HSE06 at r2SCAN's lattice gives interstitial O in monoclinic HfO2 (P21/c) (charge 0, at a 3-fold site of O, C1 symmetry, local vibrational mode: the only one, mainly a stretch of O-O) (remark: its lab check passed, but had no case like this) a harmonic wavenumber of 1008 cm-1.

rev-vdW-DF2 predicts that the band of the rock of CH3 bonded to C (the lower in wavenumber of 2 such; 2 modes per cell) at the reacting site after the step O-H* + Hf(MeCp)2Me(OMe) → O-Hf(MeCp)2(OMe)* + CH4 on (101) surface of α-cristobalite SiO2 with 4.9 Q³ silanols/nm² (cell covering 1.6 square nanometres) (remark: such values missed their lab check in r2SCAN+rVV10; the product may have lower forms) has a harmonic wavenumber (intensity-weighted mean) of 963 cm-1.

HSE06 at r2SCAN's lattice gives the F_{C}-Ga_{Si} associate in 4H-carborundum (P6_3mc, hexagonal) (4H polytype, charge 0, Cs symmetry, local vibrational mode: the only one, mainly a stretch of Si-F, in a phonon gap) (remark: its lab check passed, but had no case like this) a harmonic wavenumber of 700 cm-1.

rev-vdW-DF2 gives the band of the bend of OH bonded to two Al (mixed with the rock of CH3 bonded to Si; the 2nd highest in wavenumber of 3 such; 2 modes per cell) at the reacting site after the step O-H* + SiMe3Cl → O-SiMe3* + HCl on hydroxylated α-Al2O3(0001) surface with 15.3 bridging OH groups per nm² (cell covering 1.4 square nanometres) (remark: such values missed their lab check in r2SCAN+rVV10; the product may have lower forms) a harmonic wavenumber (intensity-weighted mean) of 834 cm-1.